Q: What does r²SCAN+rVV10 give for Hf0.5Zr0.5O2:Ge (Pca2₁, Ge on 6.25% of cation sites) ((001) film, biaxial strain ε = -3%, one Hf15Zr15Ge2O64 quasirandom cell, lowest-lying unconstrained +P to −P path found, 32 f.u.) (remark: not checked against measurements)?
A: The energy barrier for polarization reversal is 22.2 meV per formula unit.

Q: What does r²SCAN give for a W atom (bonded to 1 Si at 2.36 Å and 10 W at 2.66 to 3.26 Å; in the electrode's outer plane) in a stack of amorphous SiO2 between W(110) electrodes with 1.8 more O per nm² (remark: one small model of the interface; the stack has a lower, rebuilt form)?
A: The ground-state QTAIM charge of W is -0.05 e.